Within TASK, an O vacancy near the interface of amorphous Al2O3 on amorphous SiO2 (3.7 Å into the amorphous Al2O3 from interface 1, at a site bonded to 3 Al) (remark: one site in one model; a metastable level in HSE06; the same calculation in HSE06 missed its lab check) is found to have a thermodynamic transition level ε(+1/0) relative to the valence band maximum of amorphous Al2O3 of 2.15 eV.